Computed values

compound	space group	case	theory	remark	result
gas-phase reaction AlCl2(NHiPr) → AlHCl2 + HN=CMe2	-	-	transition-state theory on ωB97M-V//PBE0-D3(BJ)	not checked against measurements; the saddle lies below the separated products	base-10 logarithm of the high-pressure limiting rate constant (in s⁻¹) at 200 °C -1.4; base-10 logarithm of the high-pressure limiting rate constant (in s⁻¹) at 300 °C 1.1; base-10 logarithm of the high-pressure limiting rate constant (in s⁻¹) at 400 °C 3.0
gas-phase reaction ReCl3 → ReCl2 + Cl	-	-	a collision-limit estimate on CCSD(T)//PBE0-D3(BJ)	not checked against measurements; a ground state's spin is unsure	common logarithm of an upper bound on the high-pressure-limit rate constant in s⁻¹ at 200 °C -17.7; common logarithm of an upper bound on the high-pressure-limit rate constant in s⁻¹ at 300 °C -11.9; common logarithm of an upper bound on the high-pressure-limit rate constant in s⁻¹ at 400 °C -7.9
amorphous In-Ga-Zn oxide (In:Ga:Zn = 1:1:2)	-	In atom (neighbours O at 2.11, 2.11, 2.19, 2.23 and 2.32 Å; nearest metal Zn at 2.95 Å; 2.37 Å from the defect) at an O vacancy (charge +1; the missing O was bonded to 3 In and 1 Zn; nearest metals In at 2.0 Å, Zn at 2.0 Å, In at 2.4 Å, In at 2.8 Å and Zn at 3.7 Å)	r2SCAN	not checked against measurements; a learned potential made the glass; this method's Ga and In couplings were 30 to 70% too small in two measured radicals; the isotropic part lacks core polarization; this form is never the stable one in HSE06	¹¹⁵In Fermi contact hyperfine coupling 340 MHz; weakest principal hyperfine coupling to the indium-115 nucleus 327 MHz; second-strongest principal hyperfine coupling to the indium-115 nucleus 329 MHz; ¹¹⁵In hyperfine coupling tensor principal component (largest in magnitude) 365 MHz
(0001) face of beta-Si3N4 carrying 6.0 NH2 sites and 6.0 NH sites per nm²	-	gain peak (mostly the N-H stretch of hydrogen-bonded NH bonded to two Si; the lower in wavenumber of 2 such) in the infrared difference spectrum (after less before, reacting groups only, field normal to the surface, 20 cm-1 line width) of the step N-H* + Si(nPr)Cl3 → N-Si(nPr)Cl2* + HCl, 1.5 nm² supercell	r2SCAN+rVV10	not checked against measurements; the product may have lower forms	height-matched single-line IR intensity gained per simulation cell 110 km/mol
breakdown of Al(C2H5)2I already adsorbed on Al-terminated θ-CuAl2(001) into co-products Al(C2H5)I* and C2H5*	-	-	harmonic transition-state theory on RPBE//rev-vdW-DF2	-	log10 of the rate constant of the forward reaction in s⁻¹ at 200 °C 7.0; log10 of the rate constant of the forward reaction in s⁻¹ at 300 °C 7.9; log10 of the rate constant of the forward reaction in s⁻¹ at 400 °C 8.4; log₁₀(k_−1/s⁻¹), reverse step, per site with θ = 1 for each reacting adsorbate, T = 300 °C 5.4; log10 of the probability of reaction per surface impingement from the gas at 300 °C -5.4
Si-O hydrolysis step in acidic wet etching of SiO2 (modeled by the Si(OH)2F-OSiH3 cluster) with aqueous H3O⁺	-	explicit solvation by 2 further H2O, 1 mol dm⁻³ etchant, associative mechanism as an alternative to the lowest route found	r2SCAN-D4/SMD//B3LYP-D4	this method missed its lab check; the vibrations don't confirm a saddle; probably too high, as the hydronium must stay beside the bond	Gibbs energy of activation at 25 °C taken as the largest increase from the reactants or any preceding minimum 76.7 kJ/mol
cation-codoped polar orthorhombic ZrO2 containing Sc (3.12% of cation sites) and Nb (3.12% of cation sites)	-	stress-free, single Zr30ScNbO64 special quasirandom structure, collective polarization reversal through the nonpolar tetragonal intermediate	PBEsol	the same calculation in r2SCAN+rVV10 missed its lab check; real films switch at far lower fields	forward-switching intrinsic Ec, from the steepest gradient of the energy–polarization path 10.4 MV/cm; backward intrinsic coercive field (maximum-slope estimate from the switching path) 10.6 MV/cm
slab model of the antipolar orthorhombic Pbca HfO2 (010) surface (free-standing, 5 cation layers)	-	indices in the a, b, c = 10.0, 5.2, 5.0 Å setting, adsorbate-free	r2SCAN on r2SCAN+rVV10 geometries	not checked against measurements	surface energy γ (mean of both faces) 2.0 J m⁻²; excess energy over the monoclinic bulk crystal (space group P21/c) 658.2 meV per cation; parent-crystal ΔE vs. bulk monoclinic (P21/c) 44.1 meV per cation; magnitude of the vacuum-level step across the film 0.00 eV
reaction Ti(N(CH3)2)2Cl2* + Al* → Ti(N(CH3)2)2Cl* + AlCl* on Al-terminated γ-TiAl(110)	-	-	harmonic transition-state theory on optB88-vdW//rev-vdW-DF2	the same calculation in rev-vdW-DF2 missed its lab check on barriers	log10(kf/s⁻¹) at 200 °C, per site at unit coverages 8.2; log10(kf/s⁻¹) at 300 °C, per site at unit coverages 9.0; log10(kf/s⁻¹) at 400 °C, per site at unit coverages 9.6; log₁₀(k_−1/s⁻¹), reverse step, per site with θ = 1 for each reacting adsorbate, T = 300 °C 1.9
F on O's site in amorphous In-Zn oxide (In:Zn = 1:1)	-	at an O site originally bonded to Zn at 1.96 Å, In at 2.02 Å, In at 2.14 Å	HSE06	a learned potential made the glass; not checked against measurements; one site in one model	(+1/−1) charge transition level below the CBM -0.97 eV
Si0.5Ge0.5(100)(2×1) with one F per dimer atom	-	etch step (*Ge)2GeF2 → the surface without it + GeF2(g) (GeF2 leaving; once the site has reacted with 1 F2), surface unit cell of 1.22 nm²	r2SCAN+rVV10	not checked against measurements; one random arrangement of the alloy	ΔEr for forming the adsorbed products, before they desorb 1.38 eV
cyclo[C(CCH3)CCHCHCH]* → cyclo[C(CCH2)CCHCHCH]* + H* on Al/Ni-terminated NiAl(110)	-	-	rev-vdW-DF2	-	C-H bond length in the transition state (breaking bond) 1.68 Å; absolute value of the transition-state imaginary frequency, frozen slab 803 1/cm; q_Bader(ads) at the TS -2.04 e; ΔE_ZPE‡ for the forward reaction -0.15 eV
HZO	No. 7	N-C pair (N_O–C_O), ordered alloy, ground-state structure in each charge state	DD-r2SCAN	not checked against measurements	lowest principal value of the force dipole tensor at defect charge q = +1, Fermi level at the top of the valence band (positive when it dilates the crystal) -6.9 eV; elastic dipole P_mid (intermediate eigenvalue, positive for outward expansion of the crystal), charge +1, EF = VBM 10.9 eV; highest elastic dipole principal value for the defect with charge +1, Fermi level at the top of the valence band (expansion positive) 19.9 eV
hydrogenated amorphous SiC with 42 atomic percent hydrogen (simulated as Si40C44H60)	-	one NO molecule, at the bottleneck in one periodic cell, closest contact 1.98 Å between O of the gas and H of the glass, opening centred 1.54 Å from the nearest atom of the undisturbed structure	transition-state theory on r2SCAN+rVV10	not checked against measurements; the glass is a bond-switching model; the search can miss sites where the gas takes an electron or reacts; for the intact gas, which may also react with the glass; uncertain by an order of magnitude or more; a real film may be far more permeable	cell-specific log10 permeability (mol/(m s Pa), dilute gas, T = 25 °C) -42.7; cell-specific log10 permeability (mol/(m s Pa), dilute gas, T = 200 °C) -32.7; cell-specific log10 permeability (mol/(m s Pa), dilute gas, T = 400 °C) -27.6
first transition state in the aqueous cleavage of the Ga-As bond of Ga(OH)2(H2O)-AsH2 (a cluster model of GaAs) by acid hydrolysis with H3O⁺	-	3 further explicit waters, etchant at 1 mol/L, hydrolysis; at this point: H transfer	ωB97M-V/SMD//B3LYP-D4	-	Ga–As(leaving group) Wiberg bond index 0.82; central Ga atomic charge (IAO) 1.17 e; IAO partial charge of the leaving arsenic atom 0.15 e
0.5 ML O(3-fold hollow)/Mo(110)-(2×1)	-	surface Mo atom (bonded to O and 10 Mo, and to O of the adsorbate; 1.1 Å below the adsorbate-free surface's top heavy atom) beside reacted HCOOH (split into CHO2 (on Mo) and H (on O)), at a coverage of 0.89/nm²	RPBE ΔSCF on r2SCAN+rVV10 geometries	other products may be lower	Fermi-referenced Mo 3d5/2 XPS binding energy calibrated to a single measured peak 228.23 eV; Mo 3d5/2 chemical shift referenced to the substrate's own Mo 3d5/2 line 0.34 eV
perovskite cell of 4 SrTiO3 units with 1 of its titanium atoms replaced by carbon	-	cell and ions fully relaxed at 0 GPa, P1	r2SCAN+rVV10	not checked against measurements	effective CN of C atoms 3; maximum atomic displacement of C relative to its ideal position 1.15 Å; average Ti bond length 1.889 Å; shortest bond distance involving titanium 1.706 Å; effective CN of Ti atoms 4.6; maximum atomic displacement of Ti relative to its ideal position 0.25 Å
amorphous In-Ga-Zn oxide (In:Ga:Zn = 2:2:1)	-	O atom (neighbours Ga at 1.84 Å (which has 4 O), Zn at 1.92 Å (4 O), In at 2.20 Å (6 O)), defect-free, quenched sample 7	LAK ΔSCF on r2SCAN geometries	not checked against measurements; a learned potential made the glass	ΔBE(O 1s) relative to the O mean in the defect-free film -0.28 eV
interstitial H in amorphous InGaZnO4 of low density (5.24 g/cm³)	-	charge +1, as a hydroxyl whose O is bonded to Ga at 1.88 Å, Zn at 2.17 Å, with the next O 2.24 Å from H	r2SCAN	a learned potential made the glass; this method's wavenumbers just missed their lab check	ν_O-H (harmonic) 3632 1/cm; d(O–H) 0.972 Å; net atomic charge of H from Bader analysis 0.60 e
asymmetric 33.6° grain boundary (-2 -13 5)/(-3 -3 2) (Σ33) in fcc Ag	-	-	r2SCAN	-	excess volume per unit interface area 0.41 Å; shortest Ag-Ag contact 2.62 Å
gas-phase reaction Ta(NtBu)H(NEtMe)2 → Ta(NtBu)(NEtMe) + HNEtMe	-	-	transition-state theory on ωB97M(2)//PBE0-D3(BJ)	not checked against measurements; the saddle lies below the separated products	base-10 logarithm of the high-pressure limiting rate constant (in s⁻¹) at 200 °C -17.8; base-10 logarithm of the high-pressure limiting rate constant (in s⁻¹) at 300 °C -11.3; base-10 logarithm of the high-pressure limiting rate constant (in s⁻¹) at 400 °C -6.7
amorphous In-Ga-Zn-O (In:Ga:Zn = 1:3:6)	-	O atom (bonded to 1 Ga and 3 Zn; 2.94 Å from the defect) at an O vacancy holding one H (charge -1; as H on metal; the missing O was bonded to 1 Ga and 2 Zn; nearest metals Ga at 1.5 Å, Zn at 1.7 Å, Zn at 1.8 Å, Zn at 2.7 Å and Ga at 3.3 Å)	r2SCAN	not checked against measurements; a learned potential made the glass; metals trap two of the electrons, and in HSE06 such forms are almost never as stable as charge +1; without the cell's charged background, about 0.2 eV higher per unit of positive charge; with the core hole its sign may differ	initial-state chemical shift of the O 1s binding energy from its mean in the defect-free film -0.31 eV; defect-induced initial-state shift in the O 1s binding energy of the same atom -0.36 eV
adsorbate-free Si(001)-(2×1)	-	reaction In (second layer) + Si (top layer) → In (top layer) + Si (second layer) (direct exchange between the top two layers; the two bonded atoms swap places directly, with no adatom or vacancy to help), surface cell area 2.36 nm²	HSE06-D3(BJ)//r2SCAN+rVV10	not checked against measurements; the surface rearranged as it relaxed	E_act 1.15 eV; activation energy of the reverse reaction 1.85 eV
copper	No. 225	non-close-packed step running along [11-2] on the (111) surface, stepped (354) face without reconstruction, monolayer steps, 10.1 Å terrace width, 8-coordinate Cu atom counting bonds up to 3.03 Å	PBEsol	-	displacement Δz from the ideal bulk site along the outward normal of the vicinal surface -0.08 Å; average change from bulk in the lengths of bonds to neighboring atoms -1.2 %; εd − EF (occupied states only) -2.51 eV
heavily Si-doped In2O3 (Ia-3) with 3.12% substitution on the In sublattice (9.5×10²⁰ cm⁻³)	-	r2SCAN cell dimensions of the dopant-free crystal, periodic neutral dopants on 6-coordinate sites with O ligands, local point group -3, spin-orbit effects excluded	LAK on r2SCAN geometries	the same calculation in HSE06 missed its lab check; another form is close in energy, and other methods may prefer it	calculated band gap change of the undoped host at the same electron concentration in a jellium background -0.006 eV; absorption-edge blueshift for the pristine host with as many added electrons and a uniform compensating background 1.180 eV; m*_opt (undoped host + jellium, same electron concentration) 0.392 m_0; bare plasma energy of the jellium-doped host at the same electron density 1.83 eV
gas-phase reaction [BaI2]2 → 2 BaI2	-	-	a collision-limit estimate on r2SCAN-D4//PBE0-D3(BJ)	not checked against measurements	common logarithm of an upper bound on the high-pressure-limit rate constant in s⁻¹ at 200 °C -3.0; common logarithm of an upper bound on the high-pressure-limit rate constant in s⁻¹ at 300 °C 1.1; common logarithm of an upper bound on the high-pressure-limit rate constant in s⁻¹ at 400 °C 3.9
gas-phase dissociative electron attachment e⁻ + MgH(NEtMe) → MgH + NEtMe⁻	-	-	ωB97M-V//ωB97X-D3(BJ)	not checked against measurements	thermodynamic threshold energy at 0 K 2.44 eV
In_5 on α-cristobalite SiO2(101) with 4.9 F/nm²	-	most stable 3D or vertical isomer	r2SCAN+rVV10	-	minimum intra-cluster In-In bond length 2.81 Å; min. distance to a surface fluorine atom 3.02 Å; Bader charge transfer from the cluster to the support (positive when the cluster loses electrons) 0.15 e; ms of the cluster (Hirshfeld, net) 1.0 Bohr magnetons; adhesion energy relative to the free cluster frozen in its supported geometry (positive = bound) 0.53 eV
regular Si atom (as a self-trapping site) near the interface of HfO2/SiO2 on Si(001)	-	0.9 Å into the amorphous SiO2 from interface 3, the second interface of SiO2 with HfO2, at a site bonded to 4 O, Fermi level at the VBM of Si	HSE06	one site in one model; not checked against measurements	E_f(0) vs. as-built neutral site 0.00 eV
single gas-phase pair of neutral B and Mo atoms	-	lowest-energy state found, with respect to the isolated atoms	scalar-relativistic CCSD(T)	not checked against measurements	pair interaction energy at an interatomic distance of 1.5 Å -0.318 eV; pair interaction energy at an interatomic distance of 1.6 Å -1.336 eV
the gas-phase dissociation SiEt(OMe)3 → SiEt(OMe)2 + OCH3	-	-	PBE0-D3(BJ)//ωB97X-D3(BJ)	not checked against measurements	D_0 4.93 eV
β polymorph of Ga2O3 (C2/m) with 9.5×10²⁰ silicon atoms per cm³ in place of 2.5% of its gallium atoms	-	neutral dopant in a periodic supercell, site coordinated by 4 O, undoped r2SCAN lattice parameters, without SOC	HSE06 on r2SCAN geometries	this method missed its lab check	conductivity effective mass along a for the undoped host with rigid bands filled to the same electron concentration 0.424 m_0; m*_opt along b (rigid-band model of the undoped host at the same electron density) 0.410 m_0; c*-axis optical effective mass of the pure host with the Fermi level rigidly shifted to give the same electron density 0.405 m_0